Calculated properties

According to r²SCAN+rVV10, the PbS(100)/Cu3TaTe4(100) interface has an interfacial work of separation of 0.70 J/m2, a shortest nearest-neighbor distance across the interface of 2.19 angstrom and an interface dipole potential step ΔV of -0.20 eV. At the r²SCAN+rVV10 level, the ZrTe(11-20)/BaTe3(100) interface (remark: this method failed a lab check: work of separation) shows an interfacial work of separation of 1.32 J/m2. At the r²SCAN+rVV10 level, F-43m BN(110) on R-3m BaTiF6(10-10) shows an interfacial work of separation of 0.62 J/m2, a shortest nearest-neighbor distance across the interface of 1.49 angstrom and an interface dipole potential step ΔV of 1.59 eV. At the r²SCAN+rVV10 level, the TiRe(110)/Lu2O3(110) interface (remark: this method failed a lab check: work of separation) shows an interfacial work of separation of 1.64 J/m2. At the r²SCAN+rVV10 level, P2/c MgWO4(010) on Cmc21 Ge2ON2(010) shows an interfacial work of separation of 1.68 J/m2, a shortest nearest-neighbor distance across the interface of 1.90 angstrom and an interface dipole potential step ΔV of -1.88 eV. According to r²SCAN+rVV10, the Ag3Sn(100)/Hf2S(0001) interface has an interfacial work of separation of 2.90 J/m2, a shortest nearest-neighbor distance across the interface of 2.82 angstrom and a contact potential of 0.03 eV. According to r²SCAN+rVV10, the CuInTe2(110)/trigonal SiO2(01-11) interface has an interfacial work of separation of 0.07 J/m2, a shortest nearest-neighbor distance across the interface of 1.99 angstrom and an interface dipole potential step ΔV of -0.82 eV. At the r²SCAN+rVV10 level, the Au(111)/TiAl3(101) interface shows an interfacial work of separation of 3.17 J/m2, a shortest nearest-neighbor distance across the interface of 2.45 angstrom and a contact potential of 0.81 eV. According to r²SCAN+rVV10, the InGaO3(0001)/hexagonal BN(0001) interface has an interfacial work of separation of 0.21 J/m2, a shortest nearest-neighbor distance across the interface of 2.84 angstrom and an interface dipole potential step ΔV of -1.36 eV. At the r²SCAN+rVV10 level, the BiF3(010)/SnTe(100) interface shows an interfacial work of separation of 0.32 J/m2, a shortest nearest-neighbor distance across the interface of 2.85 angstrom and an interface dipole potential step ΔV of -0.01 eV. At the r²SCAN+rVV10 level, the CoAl(111)/Au(111) interface shows an interfacial work of separation of 3.19 J/m2, a shortest nearest-neighbor distance across the interface of 2.50 angstrom and a contact potential of -0.74 eV. At the r²SCAN+rVV10 level, the GeSe(100)/RbYS2(11-20) interface shows an interfacial work of separation of 0.49 J/m2, a shortest nearest-neighbor distance across the interface of 2.39 angstrom and an interface dipole potential step ΔV of 1.16 eV. At the r²SCAN+rVV10 level, the BAs(111)B/ScAl3C3(0001) interface shows an interfacial work of separation of 3.02 J/m2, a shortest nearest-neighbor distance across the interface of 1.49 angstrom and an interface dipole potential step ΔV of 3.77 eV. At the r²SCAN+rVV10 level, the SiC2N4(110)/AgInSe2(101) interface shows an interfacial work of separation of 0.32 J/m2, a shortest nearest-neighbor distance across the interface of 2.09 angstrom and an interface dipole potential step ΔV of -0.26 eV. At the r²SCAN+rVV10 level, the GeSb2Te4(0001)/SnSe(010) (Cmcm) interface shows an interfacial work of separation of 0.36 J/m2, a shortest nearest-neighbor distance across the interface of 3.43 angstrom and an interface dipole potential step ΔV of 0.02 eV. According to r²SCAN+rVV10, the Ge2Sb2Te5(0001)/ZrS3(001) interface has an interfacial work of separation of 0.31 J/m2, a shortest nearest-neighbor distance across the interface of 3.74 angstrom and an interface dipole potential step ΔV of -0.31 eV. According to r²SCAN+rVV10, the MgAu(111)/MnTe(10-10) interface (remark: this method failed a lab check: work of separation) has an interfacial work of separation of 0.94 J/m2. At the r²SCAN+rVV10 level, the cubic CdSe(110)/cubic CuI(110) interface shows an interfacial work of separation of 0.73 J/m2, a distance between the closest film and substrate atoms of 2.35 angstrom and an interfacial dipole shift of 0.09 eV. According to r²SCAN+rVV10, the ZrSi2(010)/YPd3(100) interface has an interfacial work of separation of 4.50 J/m2, a shortest nearest-neighbor distance across the interface of 2.36 angstrom and a contact potential of 0.61 eV. At the r²SCAN+rVV10 level, Pm-3m ScPd3(110) on Fm-3m Li2Te(111) (remark: this method failed a lab check: work of separation) shows an interfacial work of separation of 1.52 J/m2. At the r²SCAN+rVV10 level, the LiZn(100)/Mo2N(001) interface shows an interfacial work of separation of 3.15 J/m2, a shortest nearest-neighbor distance across the interface of 1.91 angstrom and a contact potential of -0.37 eV. According to r²SCAN+rVV10, the Pd3S(001)/LiAlGe(110) interface (remark: this method failed a lab check: work of separation) has an interfacial work of separation of 2.34 J/m2. At the r²SCAN+rVV10 level, Ti(0001) on SnO(001) (litharge structure) (remark: this method failed its lab check) shows an interfacial work of separation of 1.75 J/m2, a work of adhesion (limited to the metal's work of cohesion) of 1.75 J/m2 and an equilibrium contact angle of 106 degrees. At the r²SCAN+rVV10 level, R-3m Bi4Se3(0001) on P4/nmm SmSF(001) (remark: this method failed a lab check: work of separation) shows an interfacial work of separation of 0.39 J/m2.